First-principles data

- FeCo [No. 227], (111) surface plane: r2SCAN meta-GGA surface energy 2.6 J/m2
- EuIrIn2 [No. 63]: r2SCAN meta-GGA volume 23 Å³/atom
- C14H7O3N2Cl2F [No. 2]: G₀W₀@r2SCAN calculated excess of the least direct gap over the band gap by G0W0, before the exciton 0.00 eV
- ordered K0.5Na0.5Cl [No. 166]: r2SCAN+rVV10 shear modulus 13 GPa, Young's modulus 34 GPa
- NiPt2 [Pnma]: r2SCAN meta-GGA largest atomic moment 1.10 μB, magnetisation 0.45 T, size of the spin polarisation at Fermi level 37 %, lead of parallel spins over the best other order 31 meV per magnetic atom
- IrAu8 [No. 139]: r2SCAN meta-GGA shear modulus 17 GPa, Young's modulus 51 GPa
- CuZnW2O8 [No. 1]: r2SCAN+U (remark: not an altermagnet) spin polarisation of a current along its best direction 0.00 %, largest altermagnetic splitting 0.00 eV, mean altermagnetic splitting 0.000 eV
- Zr2TcAl3 [No. 194]: r2SCAN meta-GGA magnetic moment 0.0 μB/atom
- BaHg [No. 221]: optB86b-vdW volume 35 Å³/atom
- LiMgAs [No. 216]: the RPA on formation and cohesion (on r2SCAN's orbitals) cohesive energy by the RPA 2.77 eV per atom
- FeO [No. 15]: HSE06 hybrid DFT calculated least direct gap 2.29 eV, density 5.85 g/cm³, energy above competing phases -11 meV/atom [measured: FeO (wüstite, NaCl type, Fm-3m): density 5.7 g/cm³ (iron-deficient Fe1-xO)]
- Cd2ZnSe2S [No. 36]: r2SCAN meta-GGA density 5.23 g/cm³, energy above competing phases 24 meV/atom, cohesive energy 2.75 eV/atom
- La3SiN [No. 62]: r2SCAN meta-GGA formation energy -1.0 eV/atom
- La2Mn2O3Se2 [No. 139]: HSE06 hybrid DFT calculated least direct gap 3.04 eV
- Ca7Ge3N2 [No. 139]: r2SCAN meta-GGA largest atomic moment 0.55 μB, magnetisation 0.00 T, size of the spin polarisation at Fermi level 0.00 %, lead of parallel spins over the best other order -55 meV per magnetic atom
- Sr3SiS4 [Pmmm]: HSE06 hybrid DFT calculated least direct gap 1.85 eV